Formula, Space group, Case, experimental value, Theory, Theoretical smallest direct gap [eV]
Ti2PbSrO6, I-42m, "biaxial ε∥ = +4.5%, (001) plane", -, vdW-DF-cx, 1.773
ordered AlP0.5As0.5, R3m, lattice parameters set to Ga2PAs values, -, HSE03, 2.797
Cu3K3As2, R-3m, "biaxial ε∥ = +3%, (0001) plane", -, GLLB-SC, 2.912
SnMgO2, Pmm2, lattice parameters set to CdSnO2 values, -, HSE06@PBE, 2.434
NaTaSO2, P4/mmm, +2% biaxial strain in the (110) plane, -, HSE06@PBE, 2.501
Al3Ga3P4As2, Pmm2, under uniaxial strain of +1% in the [010] direction, -, HSE06@PBE, 2.100
ZnMg2O3, I4/mmm, under +3% shear between [001] and [110], -, PBE, 3.340
magnesium titanium trioxide perovskite, Pnma, -, MgTiO3 (R-3): band gap 3.7 eV (298 K), HSE06, 3.961